According to BEEF-vdW, a neutral Ce vacancy (14-fold site) in Ce5Fe2B6 (R-3m) (52-atom cell, from the pure elements) (remark: doubtful: it includes the strain energy of another functional's geometry) has a formation energy of 2.32 eV. At the LDA level, Ga$_{3}$GeNi$_{4}$ (R3, No. 146) shows a density of states within about 0.4 eV of the Fermi level of 0.290 states/eV per atom. According to LDA, substitutional antimony on the sulfur site in Hg$_{2}$STe$_{2}$Zn (I$\bar{4}$m2, No. 119) (substitution level 1/5) (remark: doubtful: it includes the strain energy of another functional's geometry) has a substitution energy of 1.07 eV. According to HSE06, substitutional hafnium on the vanadium site in strontium orthovanadate (R$\bar{3}$m, No. 166) (substitution level 1/4) (remark: doubtful: it includes the strain energy of another functional's geometry) has a substitution energy of 2.96 eV. According to r2SCAN+rVV10, In substituting for Sn in ScFe2SnO6 (R3) (1 in 4) (remark: doubtful: it includes the strain energy of another functional's geometry) has a substitution energy of -0.71 eV. According to LDA, C$_{2}$TiZr$_{2}$ (C2/m, No. 12) has a density of states within about 0.2 eV of the Fermi level of 0.445 states/eV per atom. According to PBEsol, a neutral P vacancy in Ba5Al5P (P-6m2) (44-atom cell, from the pure elements) has a formation energy of 2.42 eV. According to PBEsol, a film with its surfaces parallel to the (010) planes of BBrMg$_{2}$N$_{2}$ (slab thickness of about 10 Å) has a lattice constant a of 6.456 Å, a lattice constant b of 9.145 Å, a mean distance to the nearest neighbour of 1.766 Å and a height between the outermost atoms of 8.606 Å.